First-principles data

Cr at the Σ11 (113)[1-10] symmetric tilt grain boundary of fcc Rh (substitutional at the most compressed Rh site, one solute per 0.84 nm²) was studied in r2SCAN (remark: this method missed its lab check), where its E_seg vs. substitutional solute in bulk Rh (E_seg < 0: segregation favored) equals 0.00 eV.